Simulation summary

formula, functional, remark, result
Nb₂CS₂/1L-MoSe₂ contact, r2SCAN+rVV10 with HSE06 band edges, "this method failed a lab check: a barrier's change between two contacts, against spectra", electron barrier 1.659 eV; hole barrier 0.147 eV
bilayer ZrTe5, r2SCAN+rVV10, this method failed a lab check: work of separation, work of separation 0.256 J/m²
two-layer HfGeTe, r2SCAN+rVV10, -, normal stiffness 35.7 GPa/nm; shear stiffness 35.2 GPa/nm; gap between the layers' outermost nuclei 3.029 Å
Ti₃SiC₂ on a SiGe(001) substrate, r2SCAN with HSE06 band edges, this method failed its lab check, electron barrier 0.55 eV; hole barrier 0.49 eV